DFT results

Task: estimate the DFT (r2SCAN) result for the v$_{Si}$–B$_{C}$ complex in 4H-carborundum (hk pair with h on the Si sublattice and k on the C sublattice, net magnetic moment 2 μB when the charge is -1 and 1 μB when it is -2) (remark: the same atoms are lower as another defect; such values missed their lab check).
Answer: PL FWHM (0 K, hole capture, initial charge -2) 0.36 eV

Task: estimate the DD-r²SCAN result for Cr on La's site in hexagonal La2O3 (P-3m1) (net spin 3 μB at charge 0 and 4 μB at charge -1) (remark: one vibration describes it poorly; the host also self-traps holes; such values missed their lab check).
Answer: PL FWHM (0 K, hole capture, initial charge -1) 0.35 eV

Task: estimate the HISS result for the point defect C$_{Al}$ in corundum (aluminum(III) oxide) (spin magnetic moments of 1 and 0 μB in charge states +2 and +1, respectively) (remark: such values missed their lab check).
Answer: emission linewidth at 0 K for electron capture by the +2 charge state 0.82 eV

Q: What does HISS give for the C$_{i}$–Ge$_{Si}$ complex in c-elemental silicon (spin magnetic moments of 1 and 0 μB in charge states +1 and 0, respectively) (remark: such values missed their lab check)?
A: The emission linewidth at 0 K for electron capture by the +1 charge state is 0.17 eV and the PL FWHM (0 K, hole capture, initial charge 0) is 0.16 eV.

Q: What does HISS give for the point defect As$_{Ga}$ in zinc-blende gallium monophosphide (spin magnetic moments of 1 and 0 μB in charge states +1 and 0, respectively) (remark: such values missed their lab check)?
A: The emission linewidth at 0 K for electron capture by the +1 charge state is 0.19 eV and the PL FWHM (0 K, hole capture, initial charge 0) is 0.18 eV.

Task: estimate the DD-r²SCAN result for Cu on Zr's site in monoclinic ZrO2 (P21/c) (net spin 1 μB at charge -2 and 0 μB at charge -3) (remark: the host also self-traps holes; such values missed their lab check).
Answer: PL FWHM (0 K, hole capture, initial charge -3) 0.53 eV

Task: estimate the DFT (r2SCAN) result for the H$_{i}$–Ta$_{Hf}$ complex in baddeleyite-type hafnium(IV) oxide (spin-polarized, total moment 1 μB at charge state -1 and 2 μB at charge state -2, not the lowest-energy structure but a metastable one at charge state -1) (remark: the pair isn't bound at some charges; the host also self-traps holes; such values missed their lab check).
Answer: PL FWHM (0 K, hole capture, initial charge -2) 0.48 eV

Q: What does DFT (r2SCAN) give for the point defect Ag$_{In}$ in bixbyite diindium trioxide (Ia$\bar{3}$) (In site in a shell of 6 O, mean radius 2.19 Å, charge states +1 and 0 with net moments of 1 μB and 0 μB respectively, the +1 state being metastable) (remark: such values missed their lab check)?
A: The emission linewidth at 0 K for electron capture by the +1 charge state is 0.43 eV.